Simulation summary

[RPBE//rev-vdW-DF2] the reaction Ru(CH2CHCHCH2)(PhEt)* → Ru(CH2CHCCH2)(PhEt)* + H* on Ru(10-15) precovered with 5.9 NH per nm², 1.69 nm² cell, PhEt: ethylbenzene (remark: the layer rearranges into a higher form than its reference, and a lower one may exist; the search may have missed a lower arrangement of the layer; the reactant is unbound in this method, so this means little): activation barrier relative to the adsorbed reactant = 1.75 eV
[optB88-vdW//rev-vdW-DF2] elementary step *NO → *N + *O on Rh(100) (remark: the same calculation in rev-vdW-DF2 missed its lab check): activation barrier relative to the adsorbed reactant = 0.45 eV